We ran PBE on V$_2$MoCo$_9$ (R3m) and found that its theoretical band gap on the k-point mesh, which may exceed the true gap (0 if below 0.1 eV) is 0.00 eV.

We ran r²SCAN on BaFe$_2$B$_2$O$_7$ (Cmcm) and found that its theoretical band gap on the k-point mesh, which may exceed the true gap (0 if below 0.1 eV) is 2.66 eV.

We ran r²SCAN on Sr$_2$B$_2$CrO$_7$ (P$\bar{4}$2$_1$m) and found that its theoretical band gap on the k-point mesh, which may exceed the true gap (0 if below 0.1 eV) is 1.19 eV.

We ran PBE on Mg$_2$Mn$_2$B (Cmcm) and found that its theoretical band gap on the k-point mesh, which may exceed the true gap (0 if below 0.1 eV) is 0.00 eV.